Computed values

When oxygen vacancy near the a-SiO2/a-InGaZnO4 interface (model 2) (at a depth of 2.1 Å in amorphous InGaZnO4 from interface 2) is calculated with HSE06 hybrid DFT (remark: one site in one model; shallow levels aren't counted; a lower structure may be missing), the only stable charge state within the gap of amorphous InGaZnO4 is 2 e. When the etch step (*N)2SnF2 + HCl(g) → (*N)SnClF2 + *NH (HCl breaking the Sn-N back bond; once the site has reacted with 1 HF; Sn in place of the reacting Si atom; the site also has a dative bond to *NH2) on β-Si3N4(0001) with 6.0 NH2 and 6.0 NH per nm² (1.50 nm² cell) is calculated with rev-vdW-DF2//r²SCAN+rVV10 (remark: not checked against measurements; a lower adsorbed state, with the proton already passed, may exist; a proton is already shared or passed in the adsorbed state), the pre-reaction adsorption energy (negative = favorable) is -0.96 eV. When zinc blende GaN doped with 50% In on the cation sites (zero external stress, random alloy modelled by one Ga24In24N48 SQS) is calculated with GGA-PBEsol (remark: not checked against measurements), the energy relative to the wurtzite phase is 11.2 meV per formula unit. When a 4-layer stack of BN in Ab Ca Ac Ca stacking (sites lettered from the bottom, anions in capitals) is calculated with r²SCAN+rVV10 (remark: not checked against measurements), the interlayer binding energy E_b per interface is 21.14 meV/Å², the electrostatic potential step Δφ across the slab (vacuum above minus below) is -120.2 mV and the 2D polarization P_z (+z upward, normal to the layers) is -1.064 pC/m. We ran harmonic transition-state theory on RPBE//rev-vdW-DF2 on the surface reaction SiClF3(a) → SiClF2(a) + F(a) on the Si termination of hexagonal MoSi2(10-11) and found that its log10 of the backward rate constant in site⁻¹ s⁻¹ at 300 °C and unit coverages is 3.4 and its log10 of the reactive sticking coefficient at 300 °C is -15.1. When gaseous SiMe2(NiPr2) (name: (diisopropylamido)dimethylsilicon) is calculated with binary-encounter-Bethe (BEB) theory on Hartree-Fock orbitals with an ωB97M-V threshold (remark: not checked against measurements), the peak electron-impact total ionization cross section (TICS) is 27.1 Å² and the peak position of the electron-impact ionization cross section is 73 eV. When ion-pair production in the gas phase (e + NbFCl2 → NbFCl⁺ + Cl⁻ + e) is calculated with B2GP-PLYP-D3(BJ)//ωB97X-D3(BJ) (remark: not checked against measurements), the 0 K thermochemical threshold energy is 8.98 eV. We ran r²SCAN on r²SCAN+rVV10 geometries on a free-standing (001) film of 6 cation layers cut from polar orthorhombic (Pca21) HfO2 (polar axis c, with 2 HCl taken up on each face per 26 Å² cell, faces named by its polarization as cut) (remark: not checked against measurements; the film left that phase as it relaxed, and what it became depends on the search; sensitive to the arrangement of H) and found that its vacuum level difference between the polar faces (positive minus negative) is -0.01 eV. We ran r²SCAN+rVV10 on the reaction SiCl3* → SiCl2* + Cl* (decomposition of an adsorbed fragment; the group's Cl moves to a surface Si atom that is two bonds from its site, and its Si atom bonds to a surface Si atom that is two bonds from its site) at the two atoms of one dimer (Si-SiCl3 and Si-Cl) on clean Si(001)-(2×1) apart from the reaction site (cell cross-section 2.36 nm² parallel to the surface) (remark: not checked against measurements; a state with two lone dangling bonds may have a lower, spin-polarized form) and found that its energy change of the reaction is -0.65 eV. When an O vacancy near the interface of Si4O5N2 on Si(001) (4.7 Å into the amorphous Si4O5N2 from interface 1, total charge 0, reaction: among the atoms of Si-Si + a free H atom, a step that forms Si-H) is calculated with r²SCAN+rVV10 (remark: one path at one site in one model; a more direct path may be much lower; a doubtful saddle; no saddle lies above both ends; more than one step, with one saddle converged; not checked against measurements), the energy of the transition state relative to the neutral site alone and a free H atom is -0.21 eV. We ran rev-vdW-DF2//r²SCAN+rVV10 on the reaction F(g) → F(surface) on Mo(110) + 7.2 F/nm² (adsorbed on the bare surface) (simulation cell with a 0.84 nm² cross-section parallel to the surface) (remark: r2SCAN+rVV10 missed its lab check) and found that its mean ΔE_rxn from zero up to this coverage is -5.26 eV. We ran PBEsol on rescaled r²SCAN geometries on migration of the He interstitial in W [Im-3m] (remark: not checked against measurements) and found that its migration barrier for 3D diffusion without ZPE correction is 0.07 eV and its activation energy for three-dimensional migration including r2SCAN zero-point energy is 0.06 eV. When the coherent twin boundary with (111) as the twin plane in Ir3Ta [Pm-3m] is calculated with RPBE on r²SCAN geometries (remark: not checked against measurements), the planar fault energy is -5.8 mJ/m². When C_O in the TiN(001)/m-ZrO2(010)/TiN(001) stack (3.1 Å from the electrode's outer plane at interface 1, in the monoclinic ZrO2, at a site bonded to 1 Ti + 2 Zr, 9.2×10¹³ per cm²) is calculated with GGA-PBEsol (remark: one site in one model; the defect moves or rebonds away from this site; includes a wider rearrangement of the stack; another form of the defect shifts it differently; the oxide holds a little charge at the Fermi level; only its sign was checked against measurements), the change in the barrier to electrons at the gate electrode (positive when the effective work function goes up) is 0.32 eV. When KNb4O5F [P4/mmm] (r2SCAN-optimized geometry) is calculated with LAK, the ρ₀λ product along a (constant mean free path approximation) is 27.4 ×10⁻¹⁶ Ω m², the ρ₀λ product along c (constant mean free path approximation) is 232 ×10⁻¹⁶ Ω m² and the resistivity-mean free path product ρλ in the constant-λ approximation (from the orientationally averaged conductivity) is 38.7 ×10⁻¹⁶ Ω m². We ran ωB97M-V//ωB97X-D3(BJ) on the gas-phase dissociation MoO2Cl2(SMe2) → MoOCl2(SMe2) + O (remark: not checked against measurements; a ground state's spin is unsure) and found that its bond strength (BDE, 0 K) is 5.17 eV. We ran r²SCAN+rVV10//rev-vdW-DF2 on the reaction Sc(Cp)* → Sc(cyclo[CCHCHCHCH])* + H* on Al/Sc-terminated Al3Sc(111) (remark: the same calculation in rev-vdW-DF2 missed its lab check) and found that its activation barrier relative to the adsorbed reactant is 1.26 eV. When gaseous tBuBr (name: tert-butyl bromide) is calculated with ωB97X-D3(BJ), the r(C–H) is 1.100 Å, the bonded C–C distance is 1.525 Å and the r(C–Br) is 1.973 Å. When the reaction NH* → H* + N* on Sc/Si-terminated ScSi(010) (axes c < a < b) is calculated with RPBE//rev-vdW-DF2 (remark: the program warned about an electronic state), the activation barrier relative to the adsorbed reactant is 1.36 eV. We ran optB88-vdW//r²SCAN+rVV10 on the reaction TiCl4 → TiCl4* (between the inhibitors) at a full inhibitor layer of bis(dimethylamino)dimethylsilane (bound by SiMe2(NMe2)2 → SiC6H17N2* + ½ H2; 1.9 per nm²) on bare Ru(0001) (1.57 nm² cell) (remark: not checked against measurements; the inhibitors move aside, over an unknown barrier; the top may be a constrained point on the way into the layer) and found that its transition-state level, with the zero of energy at the separated reactants is -0.62 eV. When In-doped layered hexagonal GaN (4.17% of cation sites, layers held flat) (zero external stress, random alloy modelled by one Ga46In2N48 SQS) is calculated with HSE06 on r²SCAN+rVV10 geometries (remark: not checked against measurements), the valence band offset relative to the wurtzite phase (anion-aligned) is 0.45 eV and the ΔCBM vs. wurtzite, anion alignment is -0.01 eV. We ran r²SCAN with semicore states on a Ga atom (bonded to 6 O at 1.91 to 2.10 Å) in amorphous In-Ga-Zn oxide (In:Ga:Zn = 1:3:6) (defect-free, quenched sample 3) (remark: such values missed their lab check; a learned potential made the glass) and found that its ⁷¹Ga QCC (C_Q) is 7.1 MHz. We ran PBE0-D3(BJ)/SMD//B3LYP-D4 with 12 explicit outer waters on the complexation of aqueous [BF(OH)2(H2O)] by HF to form [BF2(OH)(H2O)] with loss of H2O (remark: not checked against measurements, and ωB97M-V/SMD's mean absolute error on binding constants is 1.8 log units) and found that its log10(K_eq) at T = 25 °C is 3.2. We ran r2SCAN meta-GGA on a Nb interstitial defect in CoSi2 [Fm-3m] (remark: not checked against measurements) and found that its formation energy relative to the most stable Nb site in the extreme Co-rich limit, where a native defect has zero formation energy is 0.00 eV, its formation energy relative to the most stable Nb site in the extreme Si-rich limit, where a native defect has zero formation energy is 0.00 eV and its relative formation energy of Nb (most stable site = 0) at chemical potentials midway between the two limits is 0.00 eV.